{"formula": "OH-covered a-SiO2 with 4.1 OH nm⁻²", "case": "reaction O-H* + (O)2GaMe* → (O)3Ga* + CH4 (later ligand exchange; following O-H* + GaMe3 → O-GaMe2* + CH4 and then O-H* + O-GaMe2* → (O)2GaMe* + CH4; the grafted Ga is bonded to two O of the surface), lateral cell area of 1.45 nm²", "xc": "transition-state theory on ωB97M-V//r²SCAN+rVV10 with a CCSD(T) cluster correction", "remark": "r2SCAN+rVV10 missed its lab check on barriers; may be largely strain; one patch of a glass that a learned potential made", "base-10 logarithm of the barrier-crossing rate constant in s⁻¹ at 100 °C": -19.8, "base-10 logarithm of the barrier-crossing rate constant in s⁻¹ at 200 °C": -13.1, "base-10 logarithm of the barrier-crossing rate constant in s⁻¹ at 300 °C": -8.7, "base-10 logarithm of the barrier-crossing rate constant in s⁻¹ at 400 °C": -5.6}
{"formula": "Si(001) 2×1 surface without co-adsorbates", "case": "reaction Cl* + H* → HCl(g) (recombinative desorption) at facing atoms of two dimer rows (Si-Cl and Ge-H), lateral cell area of 2.36 nm²", "xc": "transition-state theory on RPBE//r²SCAN+rVV10", "remark": "r2SCAN+rVV10 missed its lab check on barriers; a state with two lone dangling bonds may have a lower, spin-polarized form; the products lie above the transition state", "base-10 logarithm of the barrier-crossing rate constant in s⁻¹ at 400 °C": 2.1, "base-10 logarithm of the barrier-crossing rate constant in s⁻¹ at 600 °C": 4.7, "base-10 logarithm of the barrier-crossing rate constant in s⁻¹ at 800 °C": 6.3, "base-10 logarithm of the barrier-crossing rate constant in s⁻¹ at 1000 °C": 7.5}
{"formula": "H-terminated Si(111) (one H per surface Si atom)", "case": "etch step (*Si)GeH2(OH) → *SiH + GeH(OH)(g) (GeH(OH) leaving), 1.15 nm² slab model", "xc": "transition-state theory on HSE06-D3(BJ)//r²SCAN+rVV10 with a ωB97M-V cluster correction", "remark": "r2SCAN+rVV10 missed its lab check on barriers", "log₁₀[k(25 °C)/s⁻¹] for the barrier-crossing step": -13.6, "log₁₀[k(250 °C)/s⁻¹] for the barrier-crossing step": -2.2, "log₁₀[k(600 °C)/s⁻¹] for the barrier-crossing step": 3.9}